crystal, symmetry, case, method, "optimized spacing between layers 1 and 2, counted from the top surface [Å]", "optimized spacing between layers 2 and 3, counted from the top surface [Å]", "optimized spacing between layers 3 and 4, counted from the top surface [Å]"
TiSi2, Fddd, "free-standing 0.62 nm thick (010) film, with a the shortest axis and c the longest, 9 atomic layers, both faces Si-terminated and cut 0.72 Å above the next Ti layer, with 4.9 O atoms/nm² adsorbed in an ordered layer on the top face", r²SCAN, 0.568, 0.712, 0.604